Simulation summary

crystal & symmetry & system & functional & remark & result \\
\hline
ZrSnO4 & Cmmm & bismuth at the tin position & the study of a defect (r2SCAN, against HSE06's band edges) & - & defect formation energy E_f (EF at midgap, most favorable chemical potentials) 1.12 eV \\
Ag3AsS4 & Pmn2_1 & (120) face & r2SCAN meta-GGA & perhaps lowered by a distortion & surface energy γ 0.18 J/m² \\